First-principles data

DFT (LDA) run on BAl2N3 [P3m1] finished: theoretical energy gap = 3.0 eV